{"formula": "orthorhombic HfSi2", "sg": "Cmcm, orthorhombic", "case": "hafnium displaced off-center from the silicon lattice site, 4c Si position, closest atom Si at 2.39 Å", "xc": "PBEsol + dilute-defect thermodynamics", "remark": "not checked against measurements", "low-T effective defect formation energy, E_f^eff, for the on-stoichiometry crystal [eV]": 3.40}
{"formula": "Hf(OiPr)4 adsorbed on TiN(111), with a full layer of O in the places of the next N, and H on one O in three", "case": "coverage 0.62 per nm², intact", "xc": "rev-vdW-DF2", "remark": "not checked against measurements; an idealized termination; counts from the monomer, though the vapour can be largely dimers", "ΔE_ads (negative means binding) [eV]": -2.44}
{"formula": "amorphous InGaZnO4", "case": "Zn atom (neighbours O at 1.88, 1.98 and 2.06 Å; H at 1.71 Å; nearest metal Ga at 2.81 Å; 1.71 Å from the defect) at an O vacancy holding one H (charge +1; as H on metal; the missing O was bonded to 1 Ga and 2 Zn; nearest metals Zn at 1.9 Å, Zn at 2.1 Å, Ga at 2.1 Å, Zn at 2.8 Å and In at 3.3 Å)", "xc": "HSE06 ΔSCF on r²SCAN geometries", "remark": "not checked against measurements; a learned potential made the glass; includes a lasting rearrangement of the glass; without the cell's charged background, about 0.2 eV higher per unit of positive charge", "ΔEB(Zn 2p) with respect to the pristine-film Zn average [eV]": 0.37}
{"formula": "Al/Co-terminated CoAl(110) with adsorbed CH3CCHC(CH3)O", "xc": "rev-vdW-DF2", "remark": "this method missed its lab check", "energy of formation from CH4(g), H2O(g) and H2(g) [eV]": 3.96}
{"formula": "beta-Ga2O3", "case": "zinc substituting for gallium (Zn_Ga), most stable geometry for each charge state", "xc": "hybrid DFT (HSE06)", "remark": "not checked against measurements", "Ω_rel for q = +1 with EF at the valence-band maximum [Å^3]": 6.1, "relaxation volume ΔV_rel of the +1 charge state, Fermi energy at the conduction band edge [Å^3]": 13.5}
{"formula": "gas-phase dissociative electron attachment e⁻ + AlCl2(hfac) → AlCl(hfac)⁻ + Cl", "case": "hfac: hexafluoroacetylacetonato", "xc": "ωB97M-V//ωB97X-D3(BJ)", "remark": "not checked against measurements; a ground state's spin is unsure", "thermodynamic energy threshold E_thr at 0 K [eV]": 2.80}
{"formula": "4H-SiC", "case": "chlorine substituting for carbon (Cl_C), 4H, hex. C site, net charge +3, 1E+20 defects/cc, excl. free-carrier scattering", "xc": "HSE06 (partly with r²SCAN force constants) + T-matrix and Boltzmann transport", "remark": "the same calculation in r2SCAN missed its lab check on dopants that give free carriers; the defect's scattering is probably a little low; from a small supercell, whose images affect the defect strongly", "in-plane (⊥ c) lattice thermal conductivity at 300 K [W m⁻¹ K⁻¹]": 249, "phonon thermal conductivity parallel to the c-axis at T = 300 K [W m⁻¹ K⁻¹]": 219}
{"formula": "interstitially incorporated Rh in amorphous HfO2", "case": "EF at midgap", "xc": "r²SCAN+rVV10 on r²SCAN geometries", "remark": "not checked against measurements; a learned potential made the glass", "preferred charge state [e]": 1}
{"formula": "clean (001) face of HfO2 in the monoclinic phase", "case": "surface Hf atom (bonded to 5 O, and to O of the adsorbate; 0.7 Å below the adsorbate-free surface's top heavy atom) beside reacted MoO2Cl2 (split into ClMoO2 (on Hf and O) and Cl (on Hf)), θ = 0.95 nm⁻²", "xc": "PBEsol ΔSCF on r²SCAN+rVV10 geometries", "remark": "its lab check passed, but had no case like this; the surface is metastable, as it has a lower form; its calibration, in a metal, may not carry over; other products may be lower; less sure for a transition metal in a compound", "Hf 4f7/2 core ionization energy (relative to the vacuum level of the surface with no adsorbate, calibrated using one experimental peak) [eV]": 21.66}
{"formula": "amorphous In-Ga-Zn oxide (In:Ga:Zn = 1:3:2)", "case": "O atom (bonded to 2 In and 2 Ga; 3.56 Å from the defect) at an O vacancy holding one H (charge +1; as H on metal; the missing O was bonded to 2 In, 1 Ga and 1 Zn; nearest metals In at 2.1 Å, In at 2.2 Å, Ga at 2.2 Å, Zn at 2.6 Å and Zn at 3.6 Å)", "xc": "HSE06 on r²SCAN geometries", "remark": "such values missed their lab check; a learned potential made the glass", "¹⁷O quadrupolar coupling constant C_Q [MHz]": 2.93}
{"formula": "amorphous mixed oxide of indium, gallium and zinc in the atomic proportions 2:2:1", "case": "O atom (bonded to 1 In and 2 Ga at 1.83 to 2.12 Å), pristine, quenched model 7", "xc": "LAK on r²SCAN geometries", "remark": "such values missed their lab check; a learned potential made the glass", "¹⁷O quadrupolar coupling constant C_Q [MHz]": 4.29}
{"formula": "amorphous CaMgSi2O6", "case": "reaction Mg-O + H2O → Mg-OH + H-O of one molecule with one Mg-O bond, at one 1.91 Å bond picked as typical, with the attacked Mg bonded to 4 O, and the leaving O to 1 Si, 1 Mg and 1 Ca at angles of 98° and 142° to the bond", "xc": "PBE0-D3(BJ) on r²SCAN+rVV10 geometries", "remark": "a learned potential made the glass; the attacked bond doesn't fully break", "calculated Eg(Γ) at the transition state [eV]": 6.40, "calculated zone-centre energy gap of the cell at the product geometry [eV]": 6.53}
{"formula": "magnesium-doped wurtzite ZnO (33.3% of cation sites)", "case": "film orientation (0001), +2% biaxial strain, Zn32Mg16O48 simulation cell, one quasi-random structure", "xc": "r²SCAN+rVV10", "ECN of Zn": 4.0, "average bond length of Zn [angstrom]": 1.984, "ECN of Mg": 4.0, "average bond length of Mg [angstrom]": 1.976, "ECN of O": 4.0, "average bond length of O [angstrom]": 1.981}
{"formula": "PtO_ads on platinum (111)", "xc": "optB88-vdW//rev-vdW-DF2", "remark": "the same calculation in rev-vdW-DF2 missed its lab check on binding energies", "Gibbs adsorption energy within the harmonic approximation at 200 °C and 10 Pa [eV]": -2.71, "Gibbs adsorption energy within the harmonic approximation at 300 °C and 10 Pa [eV]": -2.46, "Gibbs adsorption energy within the harmonic approximation at 400 °C and 10 Pa [eV]": -2.20}
{"formula": "monoclinic (P21/c) Hf0.5Zr0.5O2 with Mg on 3.12% of the cation sites and compensating vacancies on 1.56% of the O sites", "case": "clamped to the polar phase's (001) plane at -1% biaxial strain, in its own lowest orientation, one quasi-random Zr16Hf15MgO63 cell", "xc": "DFT (r2SCAN)", "remark": "not checked against measurements", "total energy difference with respect to the Pca2_1 ferroelectric film [meV per formula unit]": -43.2}
{"formula": "tetragonal (P42/nmc) Hf0.5Zr0.5O2 co-doped with 6.25 at.% Ca and 6.25 at.% W (cation basis)", "case": "no applied stress, one SQS realization with cell contents Hf14Zr14Ca2W2O64", "xc": "DFT (PBEsol)", "remark": "the same calculation in r2SCAN+rVV10 missed its lab check; the tetragonal cell is distorted, and is tetragonal only on average", "tr(ε^S)/3 (static, relative)": 41.5, "lowest eigenvalue of the clamped static dielectric tensor": 23.4, "intermediate principal static dielectric constant (strain-clamped)": 44.7, "largest principal static relative permittivity ε^S": 56.4}
{"formula": "monoclinic ZrHfO4", "sg": "Pc, monoclinic", "case": "lanthanum substituting for zirconium (La_Zr), polar orthorhombic phase, Hf and Zr in alternate (001) planes, charge +1, spin 1, about C1 symmetry, nucleus: O with 1 Zr at 2.02 Å, 1 Hf at 2.13 Å, 1 O at 2.31 Å and 1 La at 2.51 Å, 2.31 Å from the atom with the most spin", "xc": "hybrid DFT (HSE06)", "remark": "a lower, rearranged state exists; the defect's images may have set the spin's place", "isotropic hyperfine parameter a for ¹⁷O [MHz]": -22.1, "anisotropic part b of the ¹⁷O hyperfine interaction (A∥ = a_iso + 2b) [MHz]": -28.6, "electric quadrupole interaction constant eQV_zz/h of O-17 [MHz]": -5.75, "EFG asymmetry parameter η": 0.53, "Voronoi spin population of the atom [electrons]": 0.351, "s-projected spin magnetization within the atom's PAW sphere [electrons]": 0.008}
{"formula": "cubic ScAl3", "sg": "Pm-3m, cubic", "case": "germanium on an aluminum site at a coherent twin boundary (CTB) on (111), mirror-type twin boundary", "xc": "r²SCAN (VASP)", "Bader charge on Ge at the site closest to the fault plane [e]": -1.8, "minimum Ge–Al separation for the site nearest the fault plane [angstrom]": 2.677, "off-center displacement of Ge at the site closest to the fault plane [angstrom]": 0.10, "Q_Bader(Ge), far from the fault [e]": -1.4, "smallest germanium–scandium separation well away from the fault [angstrom]": 2.837, "off-center displacement of Ge far from the fault [angstrom]": 0.01}
{"formula": "HfSiO4", "sg": "I41/amd", "case": "vacancy of Hf next to interstitial H, charge -3, atom: Si with 4 O at 1.58 to 1.66 Å, 2.8 Å from the defect", "xc": "HSE06 ΔSCF on r²SCAN geometries", "remark": "such values missed their lab check; the frozen core may make Si's shifts 10 to 20% too large", "Si 2p XPS chemical shift relative to the defect-free host [eV]": -1.40}
{"formula": "tetragonal MoSi2", "sg": "I4/mmm, tetragonal", "case": "free-standing (001) slab, 1.17 nm thick,, 9-atomic-layer slab, both surfaces Si-terminated, unrelaxed spacing of 1.29 Å to the subsurface Mo layer, T = 300 K, transport along [110]", "xc": "PBEsol + non-self-consistent spin-orbit coupling on rescaled r²SCAN geometries", "remark": "not checked against measurements", "ballistic conductance per unit width [G₀/nm]": 3.80, "area-specific ballistic conductance G_bal/A [×10¹⁵ S/m²]": 0.252, "ratio of ballistic conductance per cross-sectional area to that of the bulk": 2.08, "(σ/τ)/(σ/τ)_bulk at equal constant τ": 1.80}
{"formula": "pair of neutral K and I atoms in vacuum", "case": "most stable electronic state found", "xc": "scalar-relativistic r²SCAN", "HOMO eigenvalue at an interatomic distance of 0.25 Å [eV]": -3.24, "HOMO eigenvalue at an interatomic distance of 0.3 Å [eV]": -3.84, "HOMO eigenvalue at an interatomic distance of 0.35 Å [eV]": -4.07, "HOMO eigenvalue at an interatomic distance of 0.4 Å [eV]": -4.27, "HOMO eigenvalue at an interatomic distance of 0.45 Å [eV]": -4.16, "HOMO eigenvalue at an interatomic distance of 0.5 Å [eV]": -3.56}
{"formula": "gas-phase reaction Ga(OtBu)3 + NH3 → Ga(NH2)(OtBu)2 + tBuOH", "xc": "ωB97M-V//PBE0-D3(BJ)", "remark": "not checked against measurements", "ΔH_rxn at 298 K [kJ mol⁻¹]": 26.8, "ΔG (298 K, 1 bar) [kJ mol⁻¹]": 10, "ΔG (500 K, 1 bar) [kJ mol⁻¹]": -4, "ΔG (700 K, 1 bar) [kJ mol⁻¹]": -19}
{"formula": "the reaction 2 Co(CH2CHCH2)(CO)3(g) + SiH2Cl2(g) → Co2Si(s) + C2H4(g) + 2 C2H2(g) + 6 CO(g) + H2(g) + 2 HCl(g)", "xc": "ωB97M-V with measured sublimation enthalpies and rev-vdW-DF2's formation energy of the solid", "remark": "this method missed its lab check", "ΔH(298 K) of reaction [eV]": 4.34}
{"formula": "Si(100)-(2×1), with one H on each dimer atom, then modified (added HCl: 1.7 per nm²)", "case": "recoil ejection of SiH2 from the surface, kick along the outward normal to the group SiH2 as a whole, which has 2 Si-Si bonds to the surface and whose Si lies 1.82 Å below the highest atom, 1.18 nm² cell at 0 K, one trajectory after a recoil of 6.457 eV", "xc": "r²SCAN molecular dynamics", "height gain of the SiH2 after 8.46 fs [angstrom]": 0.53, "height gain of the SiH2 after 18.2 fs [angstrom]": 1.06, "height gain of the SiH2 after 29.19 fs [angstrom]": 1.53, "height gain of the SiH2 after 47.46 fs [angstrom]": 2.04, "height gain of the SiH2 after 83.46 fs [angstrom]": 2.52, "height gain of the SiH2 after 141.5 fs [angstrom]": 3.00}